Computed values

Y2MgCrC2N2 (space group P63/mmc)
functional: PBEsol
ρ_calc: 5.21 g cm⁻³
E_compound − E_competing phases: 187 meV per atom
DOS at EF: 0.12 per eV per atom

tetragonal Co6 Pd1 Pt1 (space group P4/mmm), (104) surface
functional: r²SCAN
surface energy σ: 2.00 J/m²

monoclinic Li5 Mg1 Mn2 N3 S1 (space group Pc), (110) surface
functional: r²SCAN
surface energy σ: 0.94 J/m²

Al6Ge (space group Cmcm)
functional: r²SCAN
E_form: 0.18 eV/atom

Bi2FeO5 (space group P4212)
functional: r²SCAN+U
B0: 133 GPa

tetragonal Fe4 La1 Si4 Sr1 (space group P4/mmm)
functional: r²SCAN
B0: 77 GPa

monoclinic Fe1 Ga4 Na1 O8 (space group Cm)
functional: r²SCAN+U
shear modulus: 73 GPa
Young's modulus E: 193 GPa

cubic Cs1 H6 Rh1 Sr1 (space group F4̄3m)
functional: r²SCAN
ρ_calc: 4.00 g cm⁻³
E_compound − E_competing phases: 61 meV per atom
cohesion energy: 2.90 eV/atom